the gas-phase dissociative ionization e⁻ + Te(NMe2)2 → Te(NMe2) + NMe2⁺ (rearranged) + 2 e⁻ was studied in PBE0-D3(BJ)//ωB97X-D3(BJ) (remark: not checked against measurements), where its minimum energy thermochemically required for the reaction at 0 K equals 7.53 eV.

the gas-phase dissociative ionization e⁻ + TaEtCl3 → TaEtCl2 + Cl⁺ + 2 e⁻ was studied in CCSD(T)//ωB97X-D3(BJ) (remark: not checked against measurements; a ground state's spin is unsure), where its minimum energy thermochemically required for the reaction at 0 K equals 17.53 eV.